1. Si0.5Ge0.5(100): OH on each dimer Si, H on each dimer Ge, on alternate sides of the row, etch step (*GeH)(*Si)2Si(OH) + HBr(g) → (*Si)2SiBr(OH) + *GeH2 (HBr breaking the Si-Ge dimer bond), initial-state d(Si–O) = 1.66 Å, d(Si–Si) = 2.35, 2.37 Å, d(Si–Ge) = 2.47 Å, 1.22 nm² surface cell: r2SCAN+rVV10 (remark: one random arrangement of the alloy) bond distance of the new Si–Br bond in the final state 2.26 Å, bond distance of the new Ge–H bond in the final state 1.52 Å